First-principles data

Q: What does PBE0-D3(BJ)//ωB97X-D3(BJ) give for the protonolysis reaction SiHCl$_3$(g) + N$_2$H$_4$(g) → SiCl$_3$NHNH$_2$(g) + H$_2$(g)?
A: The heat of reaction ΔH at 298 K is -61.6 kJ mol⁻¹.

Q: What does transition-state theory on r2SCAN+rVV10 give for the reaction RuO4 → RuO3* + O* at a full inhibitor layer of pyridine (bound by pyridine → pyridine*; 2.5 per nm²), less one molecule per cell, on bare Ru(0001) slab (at a gas pressure of 10 Pa, in a 1.57 nm² simulation cell) (remark: not checked against measurements; from a constrained structure, not a true saddle; with estimated vibrations)?
A: The log10 of the net rate per site in s⁻¹ at 150 °C, ignoring competing reactions is 4.3, the log10 of the net rate per site in s⁻¹ at 250 °C, ignoring competing reactions is 4.3 and the log10 of the net rate per site in s⁻¹ at 350 °C, ignoring competing reactions is 4.2.

Q: What does transition-state theory on r2SCAN+rVV10 give for the reaction AlMe2(OiPr) → AlC4H10O* + CH3* (AlMe2(OiPr) = isopropoxodimethylaluminium) at a full inhibitor layer of (dimethylamino)trimethylsilane (bound by SiMe3(NMe2) → SiC5H14N* + ½ H2; 2.0 per nm²), less one molecule per cell, on bare W(110) slab (at a gas pressure of 10 Pa, in a 1.48 nm² simulation cell) (remark: not checked against measurements; from a constrained structure, not a true saddle; the product can fall back, so it assumes a further step that takes 1 s; with estimated vibrations)?
A: The log10 of the net rate per site in s⁻¹ at 150 °C, ignoring competing reactions is 2.2, the log10 of the net rate per site in s⁻¹ at 250 °C, ignoring competing reactions is 1.8 and the log10 of the net rate per site in s⁻¹ at 350 °C, ignoring competing reactions is 1.5.

Q: What does DD-PBE0 on HSE06 geometries give for a substitutional gold dopant complexed with a substitutional nitrogen dopant (Au$_\text{Si}$–N$_\text{Si}$) in Si (charge +1, spin 1/2, about C1 symmetry, nucleus: Si with 4 Si at 2.32 to 2.36 Å, 6.09 Å from the atom with the most spin) (remark: the isotropic part lacks core polarization)?
A: The ²⁹Si isotropic hf coupling (A$_{xx}$ + A$_{yy}$ + A$_{zz}$)/3 is -10.0 MHz and the A$_{dip}$(²⁹Si) (A∥ = A$_{iso}$ + 2A_dip) is -4.74 MHz.

Task: estimate the BEEF-vdW on rescaled rev-vdW-DF2 geometries result for out-diffusion of hydrogen at the stepped (321) surface of molybdenum (6 H adatoms per cell (10.8 nm⁻²), the most weakly bound one resurfacing from its preferred site at most 2.15 Å deep to its preferred surface site while the rest remain adsorbed) (remark: not checked against measurements; a lower route may have been missed).
Answer: overall electronic energy barrier (w/o ZPVE) 0.25 eV

Task: estimate the TASK result for a Si dangling bond back-bonded to three Si atoms near the SiO$_2$/Si(001) interface (0.8 Å from interface 2 on the Si side) (remark: one site in one model; the same calculation in HSE06 failed its lab check).
Answer: ε(0/-1) − E$_{VBM}$, Si 0.63 eV

Q: What does B3LYP-D4/C-PCM give for the intermediate that forms as HF cleaves the In–N bond of an aqueous In(OH)F(H$_2$O)-NHIn(OH)$_2$(H$_2$O) cluster representing InN (3 further explicit waters, etchant at 1 mol/L, a path on which the metal first binds the new group; at this point: with the bond whole and a new group other than water on the metal)?
A: The internuclear distance of the scissile In–N bond to the leaving group is 2.202 angstrom.

Task: estimate the r2SCAN+rVV10//rev-vdW-DF2 result for the reaction Co(iPr-dad)2(g) + Al(CH3)3(g) → CoAl(s) + 5 CH3CCH(g) + 4 HCN(g) + 17/2 H2(g) (iPr-dad: 1,4-diisopropyl-1,4-diazabutadiene) (remark: this method missed its lab check, putting depositions too far uphill).
Answer: ΔE$_{elec}$ of reaction 19.78 eV, ΔG$_{rxn}$ (200 °C, each gas at 1 bar) 6.65 eV, ΔG$_{rxn}$ (300 °C, each gas at 1 bar) 4.41 eV and ΔG$_{rxn}$ (400 °C, each gas at 1 bar) 2.17 eV

Task: estimate the transition-state theory on optB88-vdW//r2SCAN+rVV10 result for the reaction O-H* + HfI4 → O-HfI3* + HI at a full inhibitor layer of butanethiol (bound by BuSH + OH* → C4H9S* + H2O; 3.3 per nm²) on amorphous HfO$_2$ with 6.7 OH/nm² (at a gas pressure of 10 Pa, in a 1.19 nm² simulation cell) (remark: not checked against measurements; one patch of a glass that a learned potential made; with estimated vibrations).
Answer: log10 of the net rate per site in s⁻¹ at 150 °C, ignoring competing reactions -3.4, log10 of the net rate per site in s⁻¹ at 250 °C, ignoring competing reactions -2.9 and log10 of the net rate per site in s⁻¹ at 350 °C, ignoring competing reactions -2.7

Q: What does ωB97M-V with measured sublimation enthalpies and rev-vdW-DF2's formation energy of the solid give for the reaction MoI4(g) + 3/2 Si2H6(g) → MoSi2(s) + SiI4(g) + 9/2 H2(g) (remark: this method missed its lab check)?
A: The ΔH$_{rxn}$(298 K) is -4.85 eV.

Q: What does HSE06 give for hydrogen interstitial near the heterointerface of an amorphous HfO$_2$ film on amorphous InGaZn$_4$O$_7$ (depth of 4.7 Å in amorphous HfO$_2$ from interface 1, 1 O neighbor(s) in charge state +1, 3 Hf neighbor(s) in charge state -1) (remark: one site in one model; a metastable level; this method missed its lab check; includes rebonding)?
A: The offset ΔQ of the potential energy minima in the configuration coordinate diagram, 0/-1 is 11.0 amu^½ Å.

Task: estimate the DD-r2SCAN result for a nitrogen monovacancy complexed with a silicon monovacancy (V$_\text{N}$–V$_\text{Si}$) in beta-Si$_3$N$_4$ (at the N site with 3 Si neighbors (average distance 1.73 Å), spin moment 2 μB in the +1 charge state and 1 μB in the 0 charge state) (remark: the carrier changes its orbital on the way; from an extrapolated curve; such barriers missed their lab check, and real ones can be far lower).
Answer: classical barrier to hole trapping by the defect in charge state 0, from configuration-coordinate curves 0.13 eV

Task: estimate the r2SCAN result for cobalt hopping between interstitial positions in Ta$_2$N (P$\bar{3}$1m, trigonal).
Answer: Q$_B$(Co, TS) from Bader charge analysis -0.99 e, magnetic moment of Co at the transition state 0.79 Bohr magnetons, saddle-point relaxation volume 12.6 Å3 and minimum Co-Ta distance at the transition state 2.09 angstrom

Q: What does HSE06 (relaxed in HSE06) give for oxygen vacancy point defect in non-crystalline InGaZnO$_4$ (averaged across sites) (remark: a learned potential made the glass; probably too shallow; leaves out levels buried in the valence band, so may be too shallow; some of its traps are shallow in r2SCAN, and may ionise in a larger cell)?
A: The occupied Kohn-Sham defect level with respect to the conduction band edge, charge 0 is -1.36 eV.

Q: What does r2SCAN+rVV10//rev-vdW-DF2 give for CH$_3$CN(a) → CH$_3$C(a) + N(a) on NiAl(110)-Al/Ni (remark: the same calculation in rev-vdW-DF2 missed its lab check)?
A: The energy barrier for the surface reaction from the adsorbed initial state is 1.66 eV and the E$_a$,app (from the gas-phase reactant) is 0.28 eV.

Q: What does PBE0-D3(BJ) give for the gas-phase reaction GaF2(OH) → GaF2 + OH?
A: The Ga-L bond length in the reactant (L = leaving ligand, bound through O) is 1.748 angstrom, the total Wiberg-Mayer bond index to the leaving ligand is 0.92, the relaxed force constant (1/compliance constant) of the scissile bond is 425 N/m, the total Bader charge of the departing ligand in the reactant complex is -0.59 e and the electronic dissociation energy to unrelaxed fragments is 411 kJ mol⁻¹.